First-principles data

DFT-r2SCAN gives CoNi3GeSi3 in R3 ((0001) biaxial strain, ε = -3%) a mean atomic volume of 10.9 Å³ per atom. DFT-PBEsol predicts that FeCo4Si in C2/m has an electronic DOS in a window of about ±0.2 eV centered on the Fermi energy of 0.883 states/eV per atom, an electron spin polarization in an energy window around EF of -46.01 % and a largest local spin magnetic moment μ_spin of 2.571 μ_B. DFT-r2SCAN gives AsInS2 in R3m a directionally averaged hole effective mass (harmonic mean) of 0.287 m_e. DFT-r2SCAN gives Co3P in I-4 (constrained to the Mn3P lattice) a net magnetic moment μ of 1.20 Bohr magnetons per atom. DFT-PBEsol predicts that Cd3Mg2Te5 in R3m ((0001) biaxial strain, ε = +1.6%) has a directionally averaged hole effective mass (harmonic mean) of 0.292 m_e, an energy relative to the unstrained structure of 3.427 meV per atom and an average of the two in-plane principal stresses (tension taken as positive) of 1.066 GPa. DFT-r2SCAN predicts that NiRhCu6 in P4/mmm has a heat of formation of 0.04 eV/atom. DFT-PBEsol predicts that LaNi12B6 in R-3m has a K0 of 211 GPa. DFT-PBEsol gives Al7PSb6 in I-4m2 a transverse sound velocity vt of the polycrystalline aggregate of 2.734 km s⁻¹ and a Debye temperature (elastic) of 298.9 K. MS0 predicts that chalcopyrite BeCN2 has a mean atomic volume of 6.1 Å³ per atom. DFT-PBEsol gives Co2PdPtNi5 in P-1 (P-1 site ordering, fraction of unlike pairs = 100%) (remark: doubtful: it relaxed to a cell whose proportions differ from the given one's by over 8%) a heat of formation of 0.00 eV/atom. DFT-r2SCAN gives Ni8N in Fm-3m (nonmagnetic calculation) (remark: doubtful: it includes the strain energy of another functional's geometry) an E − E(FM start) of 28.60 meV per Ni atom. DFT-PBEsol gives Re3PtS4Te4 in R3m an electronic DOS in a window of about ±0.4 eV centered on the Fermi energy of 0.389 states/eV per atom.